Calculated properties

crystal & case & method & remark & binding energy (positive if bound) relative to a free SH radical, charge 0 before and after [eV] & SH binding energy (positive = bound), free-radical reference, Fermi level at the top of the In0.5Ga0.5As valence band [eV] \\
\hline
As dangling bond backed by one each of As, Ga and In, with a SH group added, near the interface of Al2O3 on As-terminated In0.5Ga0.5As(001) & interface 1 (Al2O3 on the upper As-terminated In0.5Ga0.5As(001) face), 0.9 Å into the In0.5Ga0.5As & HISS & one site in one model; the carrier is trapped on other atoms nearby; the site was built around H, so may be tight; a lower structure may be missing; the passivant also bonds to other atoms; not checked against measurements & 2.24 & 2.24 \\